{"compound": "(110)-oriented aluminum with 17.8 × 10¹⁴ fluorine atoms/cm² added to its bare surface", "system": "recoil ejection of F from the surface, 10.02 eV primary knock-on atom F in the topmost position, 2 F–Al bonds to the slab, directed along the normal toward vacuum, 0.90 nm² cell, 0 K, one simulation", "method": "r²SCAN molecular dynamics", "remark": "the fragment may still share charge with the slab where its flight was stopped", "atomic-sphere-projected spin magnetic moment of the fluorine at 5.48 fs into the trajectory [Bohr magnetons]": 0.00, "atomic-sphere-projected spin magnetic moment of the fluorine at 11.65 fs into the trajectory [Bohr magnetons]": 0.00, "atomic-sphere-projected spin magnetic moment of the fluorine at 17.64 fs into the trajectory [Bohr magnetons]": 0.00, "atomic-sphere-projected spin magnetic moment of the fluorine at 26.08 fs into the trajectory [Bohr magnetons]": 0.00, "atomic-sphere-projected spin magnetic moment of the fluorine at 36.04 fs into the trajectory [Bohr magnetons]": 0.00, "atomic-sphere-projected spin magnetic moment of the fluorine at 45.6 fs into the trajectory [Bohr magnetons]": 0.00}